First-principles data

Si_S defect in a free-standing 2H-WS<sub>2</sub> monolayer was studied in rev-vdW-DF2, where its preferred charge state when the Fermi level lies at the middle of the band gap equals -1 e.
Within DFT-HSE06, Ag_Mo defect in a free-standing 2H-MoS<sub>2</sub> monolayer is found to have a preferred charge state when the Fermi level lies at the middle of the band gap of 0.00 e, a highest thermodynamically stable charge state of 1 e and a minimum stable defect charge q<sub>min</sub> of -1 e.